DFT results

GaAlAs2 (R3m), (11-20) surface, 6.0 Å film by BLYP -> ionization potential (IP) 4.89 eV
ZnSiN$_{2}$ (R3m), neutral vacant Zn site (VZn), supercell of 28 atoms by PBE+D4+U -> largest single-site spin moment (m$_{max}$) 0.330 μ_B